According to r2SCAN ΔSCF on r2SCAN+rVV10 geometries, an N atom (bonded to 2 C, and to Ga of the surface) of intact adsorbed pyridine on pristine In0.5Ga0.5As(110) (coverage 0.69 per nm²) (remark: its lab check passed, but had no case like this; the alloy is an ordered stand-in; less sure, as electrons probably drifted into a level that the hole pulls down) has a N 1s core-level binding energy (CLBE, from the surface's pre-adsorption vacuum level, aligned to one measured peak) of 404.74 eV.